## the first intermediate in the aqueous cleavage of the Ge-O bond of GeCl2(OH)-OGeH3 (a cluster model of GeO2) by H2O2 (keeping its O-O bond), 3 further explicit waters, etchant at 1 mol/L, associative path; at this point: adduct
B3LYP-D4/C-PCM results
Ge–O(leaving group) distance: 1.795 Å

## the reaction MoOCl4* → MoCl4* + O* on Mo(110) precovered with 10.7 NH per nm², 1.12 nm² cell
harmonic transition-state theory on rev-vdW-DF2 results
remark: this method missed its lab check on clean surfaces' barriers; the layer rearranges into a higher form than its reference, and a lower one may exist; may be too fast, as any rise to the separated fragments isn't counted
log10 k_f(200 °C) in s⁻¹: 5.0
log10 k_f(300 °C) in s⁻¹: 6.4
log10 k_f(400 °C) in s⁻¹: 7.4
log10(reaction probability per collision from the gas) at 300 °C, site blocking by the layer ignored: 0.0

## free-standing (112) slab of tetragonal (P42/nmc) HfO2 with 8 cation layers, Miller indices referred to a 3.6 × 3.6 × 5.2 Å cell, under -3% biaxial strain, clean surfaces
r2SCAN+rVV10 results
remark: the same calculation in HSE06 missed its lab check; it may have no barrier to the lower form; only metastable; the k-mesh can miss a band edge
ionization energy from the bulk VBM averaged over both surfaces: 7.34 eV

## the gas-phase dissociative electron attachment e⁻ + TaHCl4 → TaCl4⁻ + H
B2GP-PLYP-D3(BJ)//ωB97X-D3(BJ) results
remark: not checked against measurements; a ground state's spin is unsure
thermochemical threshold at 0 K: 0.70 eV

## decomposition of adsorbed CHCCHCHC to adsorbed CCHCHC and adsorbed CH on Al-terminated θ-CuAl2(001)
optB88-vdW//rev-vdW-DF2 results
remark: not checked against measurements
ΔE_r (each adsorbed species calculated separately): 0.33 eV

## thermal ALD of Ru on Ru(0001) from Ru(cymene)(chd), then NH3, then H2, doses: 10 Pa for 2 s then 100 Pa for 10 s then 100 Pa for 10 s, with 5 s purges, chd: 1,3-cyclohexadiene, cymene: p-cymene
a mean-field microkinetic model on r2SCAN+rVV10//rev-vdW-DF2 (worse than guessing on published processes) results
remark: this model missed its lab check; the model has no sink for the precursor's carbon, so any that stays limits growth; no growth of Ru; that may be false, as this functional puts deposition too far uphill; not yet steady
net GPC (Ru, 200 °C): 0.0081 atoms/nm²

## H-covered Si(110) surface, apart from the reacting sites, reaction AlCl3(g) → AlCl2* + Cl* (dissociative adsorption) at two bonded surface atoms (bare Si and bare Si), 1.25 nm² simulation cell
transition-state theory on HSE06-D3(BJ)//r2SCAN+rVV10 with a ωB97M-V cluster correction results
remark: r2SCAN+rVV10 missed its lab check on barriers; a higher saddle may lie on the way; the saddle covers only a later part of the step
log10 k_IS→TS (k in s⁻¹, IS = start of the path) at 1000 °C: 12.5

## amorphous In-Ga-Zn oxide (In:Ga:Zn = 5:1:6), O atom (bonded to 2 In and 2 Zn; 3.60 Å from the defect) at an O vacancy (charge +2; the missing O was bonded to 2 In and 1 Ga; nearest metals In at 2.2 Å, Ga at 2.5 Å, Zn at 3.2 Å, Zn at 3.3 Å and In at 3.3 Å)
LAK on r2SCAN geometries results
remark: such values missed their lab check; a learned potential made the glass; includes a lasting rearrangement of the glass
¹⁷O C_Q: 4.97 MHz

## cobalt monoaluminide (space group Pm-3m), free-standing (110) slab, 0.8 nm thick,, 4 layers of atoms, upper face decorated with ordered hydrogen adatoms (8.9 nm⁻²), J ∥ [001], T = 300 K, decomposed by projected weight in spheres around the atoms
DFT (PBEsol) results
relative contribution of adsorbed hydrogen to the ballistic conductance: 0.3 %
proportion of the total ballistic conductance G_bal on the Al and Co atoms of plane 1 from the top: 27.7 %
proportion of the total ballistic conductance G_bal on the Al and Co atoms of plane 2 from the top: 13.3 %
proportion of the total ballistic conductance G_bal on the Al and Co atoms of plane 3 from the top: 18.2 %
proportion of the total ballistic conductance G_bal on the Al and Co atoms of plane 4 from the top: 40.5 %

## gaseous Ir(Me-amd)(CO)2, 10 Pa in 100 Pa of N2, Me-amd: N,N'-dimethylacetamidinate
unimolecular rate theory on CCSD(T)//PBE0-D3(BJ) results
remark: the same calculation in ωB97M-V missed its lab check on main-group rates
log10 of an upper bound on the total one-step unimolecular decomposition rate in s⁻¹ at 100 °C: -19.7
log10 of an upper bound on the total one-step unimolecular decomposition rate in s⁻¹ at 200 °C: -11.7
log10 of an upper bound on the total one-step unimolecular decomposition rate in s⁻¹ at 300 °C: -6.5
log10 of an upper bound on the total one-step unimolecular decomposition rate in s⁻¹ at 400 °C: -2.8
temperature at which the upper bound on the total single-step unimolecular decomposition rate constant reaches 0.01 s⁻¹: 425 °C

## dried non-crystalline SiO2 with strained, surface-exposed Si and free OH at an areal density of 1.4 nm⁻², surface O atom (bonded to Si, and to W of the adsorbate; 0.8 Å below the adsorbate-free surface's top heavy atom) beside reacted WF6 (split into F5W (on O) and F (on Si)), adsorbate coverage of 0.69 per nm²
r2SCAN+rVV10 results
remark: one small patch, and a learned potential made the glass; the surface is metastable, as it has a lower form; other products may be lower
internuclear distance of the oxygen-silicon bond: 1.66 Å
distance from surface O to the bonded W atom of the adsorbate: 1.83 Å

## Si3N4 (amorphous), reaction Si-N + H2S → Si-SH + H-N of one molecule with one Si-N bond, for one 1.78 Å Si–N bond chosen for its low-energy transition state, attacked Si coordinated by 4 N, leaving N by 3 Si, Si–N–Si angles 116° and 125° to that bond
r2SCAN+rVV10 results
remark: a learned potential made the glass
theoretical E_g (Γ point, unreacted cell without the molecule): 3.24 eV

## bare TiN(100), W(CO)6 adsorbed on a full inhibitor layer of butanethiol (bound by BuSH → C4H9S* + ½ H2; 5.6 per nm²), less one molecule per cell,, 1.78 nm² cell
r2SCAN+rVV10 results
remark: a structure isn't fully relaxed; the reference layer relaxed to a lower form
shortest distance from the molecule's O to an inhibitor's H: 2.45 Å
height of the precursor W atom above the topmost heavy atom of the undisturbed layer: 2.4 Å
net Bader charge of the adsorbed molecule: -0.03 e

## a single Mo adatom on Cu(111) with Ru in a quarter of its top layer
DFT (PBEsol) results
remark: the adatom is metastable, as it's lower once it enters or rearranges the surface; the added element's arrangement is assumed
energy change upon incorporation by exchange with a surface atom: -1.443 eV

## MgO in the rock-salt structure with Ba occupying 4 of the 16 Mg sites in the cell, single stress-free SQS cell, P1
r2SCAN+rVV10 results
remark: not checked against measurements; the rock-salt cell is probably only metastable; the rock-salt cell is partly reconstructed
O contribution to the valence band maximum: 0.90
Ba contribution to the valence band maximum: 0.08
O contribution to the conduction band minimum: 0.46
Mg contribution to the conduction band minimum: 0.35
Ba contribution to the conduction band minimum: 0.19

## surface reaction H2(ads) + F(ads) → HF(ads) + H(ads) on Si-terminated PtSi(011) (b < a < c setting)
rev-vdW-DF2 results
H–H separation in the transition state of the bond undergoing scission: 1.09 Å
d(H–F) at the transition state for the incipient bond: 1.17 Å
rigid-slab imaginary frequency at the first-order saddle point, given as a positive number: 1056 cm^-1
net adsorbate charge at the transition state from Bader analysis: -0.78 e
ZPE difference between transition state and initial state: 0.02 eV